First-principles data

Formula, Space group, Functional, Remark, Result
Li2ZnBr4, P-42m, DFT-PBEsol, without LO-TO splitting, top zone-centre optical mode 332 cm⁻¹
Cs3Tl2InO6, No. 12, MACE-MPA-0+D3(BJ) (machine-learned potential), -, isotropic aggregate VS 1.959 km s⁻¹; Debye temperature (elastic) 249.2 K